First-principles data

Q: What does DFT-PBEsol give for a cluster of 3 Pd atoms on the bare GaAs(110) surface (lowest form found, unreacted with the surface) (remark: the same calculation in r2SCAN+rVV10 missed its lab check; an atom lies within the surface; a much lower form may have been missed; rests on an intact structure that is metastable against reacting with the surface; the heaped form may be barely stable, or a saddle; the flat form isn't level)?
A: The binding energy per atom against isolated adatoms (positive if bound) is -0.07 eV, the energy to detach one atom as an isolated adatom is -0.05 eV, the energy per atom relative to the bulk metal is 0.35 eV and the binding energy per atom against free atoms (positive if bound) is 4.09 eV.

Q: What does HSE06+D3(BJ)//r2SCAN+rVV10 give for the Sb_2 cluster on the clean wurtzite ZnO(10-10) surface (lowest form found, unreacted with the surface) (remark: the same calculation in r2SCAN+rVV10 missed its lab check)?
A: The binding energy per atom against isolated adatoms (positive if bound) is 0.82 eV, the energy to detach one atom as an isolated adatom is 1.64 eV and the binding energy per atom against free atoms (positive if bound) is 2.69 eV.